## Ba3MgTe4 [Pm-3m]
WC results
remark: doubtful: it includes the strain energy of another functional's geometry
energy of mixing from BaTe and MgTe in the Fm-3m structure: 143.1 meV/atom